r²SCAN run on amorphous InGaZnO4, O atom (bonded to 2 Ga and 1 Zn; 2.46 Å from the defect) at interstitial H (charge -1; as H on metal; nearest metals Zn at 1.6 Å, Ga at 1.9 Å, Zn at 2.7 Å, Zn at 3.0 Å and Zn at 3.6 Å) (remark: such values missed their lab check; a learned potential made the glass; usually not the lowest form at this charge) finished: ¹⁷O quadrupole coupling constant (C_Q) = 3.39 MHz, EFG asymmetry parameter η = 0.71